Computed values

When Ti2NaO4 (Pnma, #62) is calculated with r2SCAN+U, the B_0 is 157 GPa. We ran r2SCAN on ZnGa4As4S (R3m) and found that its B_0 is 73 GPa. When PrSi2 (I41/amd, #141) is calculated with r2SCAN, the B_0 is 84 GPa. We ran r2SCAN on ZnSrSi2 (Cmcm, #63) and found that its B_0 is 65 GPa.